- trigonal Ga2Al4N5P in No. 156: r2SCAN meta-GGA R at 589 nm 15.61 %, optical constant n at 589 nm 2.299, optical constant n at 193 nm 2.570
- orthorhombic Ag2S in No. 63: OFR2 conduction-band effective mass 0.29 m_e; vs observed: Ag2S (β): electron mass = 0.23 m_e